A surface F atom (bonded to Al of the adsorbate; level with the adsorbate-free surface's top heavy atom) beside reacted AlMe2Cl (turned into C2H6AlClF (with F from the slab, on Si)) on F-terminated Si(111) (one F per top-layer Si atom) (surface coverage 0.87 nm⁻²) was studied in r2SCAN+rVV10 (remark: an idealized termination; other products may be lower), where its d(F–Al_ads) equals 1.72 Å.